| Compound | System | Theory | Remark | Result |
|---|---|---|---|---|
| bare Ta(110) | ordered monolayer of the phosphonic acid C6H7O3P (R-PO(OH)2 → RPO3* + H2, R = phenyl), 3.72 molecules per nm², 2 per cell | rev-vdW-DF2 | this kind of calculation missed its lab check; such changes were mostly too negative | change in work function on coating -2.73 eV |
| rutile SnO2, clean (110) surface | ordered monolayer of the phosphonic acid C11H23O3P (R-PO(OH)2 → RPO3H* + H*, R = undec-10-enyl, H* on a surface anion), grafting density 2.33 molecules/nm², 1 per simulation cell | rev-vdW-DF2 | this kind of calculation missed its lab check; sensitive to the slab's thickness; such changes were mostly too negative; protons moved, so the layer isn't quite the equation's product | change in work function on coating (the step in the vacuum level, with no band bending) -1.15 eV |